compound  theory  remark  result
a single Ta adatom on W(100)  r2SCAN+rVV10  this method missed its lab check on barriers; the slab's magnetism may be an artefact  hopping diffusion barrier in the easiest direction 1.691 eV; hopping diffusion barrier in the second easiest direction 1.748 eV; barrier for exchange with a surface atom 2.210 eV
individual Ag adatom on Cu(111) at +1.5% (tensile) in-plane biaxial strain  PBEsol  not checked against measurements  hopping diffusion barrier in the easiest direction 0.049 eV
one W atom adsorbed on two Ag monolayers grown pseudomorphically on Pt(111)  r2SCAN+rVV10  not checked against measurements; the slab's magnetism may be an artefact; the added element's arrangement is assumed  hopping diffusion barrier in the easiest direction 0.022 eV
Mo adatom on Ta(100)  r2SCAN+rVV10  this method missed its lab check on barriers  hopping diffusion barrier in the easiest direction 1.319 eV
Ni adatom on Rh(110)  r2SCAN+rVV10  this method missed its lab check on barriers; the slab's magnetism may be an artefact  hopping diffusion barrier in the easiest direction 0.433 eV; hopping diffusion barrier in the second easiest direction 1.350 eV; barrier for exchange with a surface atom 0.692 eV
one hydrogen atom adsorbed on a 1T-phase SnS2 monolayer  r2SCAN+rVV10  this method missed its lab check on barriers; may depend on the cell and k-mesh  hopping diffusion barrier in the easiest direction 0.414 eV
one titanium atom adsorbed on a 1T-phase ZrS2 monolayer  HSE06//r2SCAN+rVV10  the same calculation in r2SCAN+rVV10 missed its lab check on barriers; the program warned about an electronic state; may depend on the cell and k-mesh  hopping diffusion barrier in the easiest direction 1.019 eV
Al adatom on Zn(0001)  RPBE  the same calculation in r2SCAN+rVV10 missed its lab check on barriers; the search for paths was incomplete; a saddle lies slightly off the traced path  hopping diffusion barrier in the easiest direction 0.019 eV; barrier for exchange with a surface atom 0.406 eV
Fe adatom on Ru(10-10)  PBEsol  the same calculation in r2SCAN+rVV10 missed its lab check on barriers; the saddle is unconfirmed  hopping diffusion barrier in the easiest direction 0.287 eV
single Co adatom on one layer of pseudomorphic Cu on Ir(111)  r2SCAN+rVV10  not checked against measurements; the added element's arrangement is assumed  hopping diffusion barrier in the easiest direction 0.084 eV; barrier for exchange with a surface atom 0.484 eV
a single Na adatom on bare β-Mo2N(001)  RPBE  the same calculation in r2SCAN+rVV10 missed its lab check on barriers  hopping diffusion barrier in the easiest direction 0.125 eV
O adatom on Os(0001)  RPBE  the same calculation in r2SCAN+rVV10 missed its lab check on barriers  hopping diffusion barrier in the easiest direction 0.667 eV
a single Ir adatom on Au(111)  PBEsol  the same calculation in r2SCAN+rVV10 missed its lab check on barriers; functionals disagree on its spin  hopping diffusion barrier in the easiest direction 0.159 eV; barrier for exchange with a surface atom 0.780 eV
Pd adatom on Mg(0001)  r2SCAN+rVV10  this method missed its lab check on barriers  hopping diffusion barrier in the easiest direction 0.080 eV
lone Hf ad-atom directly on TiC(100), with no layer in between  rev-vdW-DF2  the same calculation in r2SCAN+rVV10 missed its lab check on barriers  hopping diffusion barrier in the easiest direction 0.542 eV
a single Cr adatom on Al(111)  PBEsol  the same calculation in r2SCAN+rVV10 missed its lab check on barriers  hopping diffusion barrier in the easiest direction 0.021 eV
isolated Cr atom on a single WSe2 layer  HSE06//r2SCAN+rVV10  the same calculation in r2SCAN+rVV10 missed its lab check on barriers  hopping diffusion barrier in the easiest direction 0.059 eV
Co/H/Si(100)-(2×1) (single Co adatom, one H per dimer atom)  HSE06//r2SCAN+rVV10  the same calculation in r2SCAN+rVV10 missed its lab check on barriers; it lies within the top layers, so is no ordinary adatom; the saddle lies beneath the surface  hopping diffusion barrier in the easiest direction 0.608 eV
F adatom on Ni(100)  RPBE  the same calculation in r2SCAN+rVV10 missed its lab check on barriers  hopping diffusion barrier in the easiest direction 0.150 eV
a single Sb adatom on bare GaAs(110)  PBEsol  the same calculation in r2SCAN+rVV10 missed its lab check on barriers  hopping diffusion barrier in the easiest direction 0.297 eV; hopping diffusion barrier in the second easiest direction 1.118 eV
a single Ge adatom on TiN(111), with a full layer of NH in the places of the next N  RPBE  the same calculation in r2SCAN+rVV10 missed its lab check on barriers; an idealized termination  hopping diffusion barrier in the easiest direction 0.536 eV
one Pb atom adsorbed on the bare (0001) surface of α-Al2O3  rev-vdW-DF2  the same calculation in r2SCAN+rVV10 missed its lab check on barriers  hopping diffusion barrier in the easiest direction 0.271 eV
a single Ta adatom on Pd(100)  r2SCAN+rVV10  this method missed its lab check on barriers; the adatom is metastable, as it's lower once it enters or rearranges the surface; the program warned about an electronic state; the slab's magnetism may be an artefact  hopping diffusion barrier in the easiest direction 2.033 eV
a single Re adatom on bare RuAl(110)  RPBE  the same calculation in r2SCAN+rVV10 missed its lab check on barriers  hopping diffusion barrier in the easiest direction 1.332 eV
isolated Sn atom on a single WS2 layer  HSE06//r2SCAN+rVV10  the same calculation in r2SCAN+rVV10 missed its lab check on barriers  hopping diffusion barrier in the easiest direction 0.359 eV
individual Cu adatom on Ag(111) at +3% (tensile) in-plane biaxial strain  r2SCAN+rVV10  not checked against measurements  hopping diffusion barrier in the easiest direction 0.080 eV
a single Ir adatom on monolayer MoS2  r2SCAN+rVV10 in VASP  this method missed its lab check on barriers  hopping diffusion barrier in the easiest direction 1.081 eV
a single Ni adatom on Zr(0001)  PBEsol  the same calculation in r2SCAN+rVV10 missed its lab check on barriers; the adatom is metastable, as it's lower once it enters or rearranges the surface  hopping diffusion barrier in the easiest direction 0.244 eV